compound & space group & case & theory & surface energy γ [J m-2] \\
\hline
Br$_2$Cs$_2$I$_4$Ta(110) surface & C2/m, No. 12 & 6.4 Å thick layer & SevenNet-l3i5 (machine-learned potential) & 0.01 \\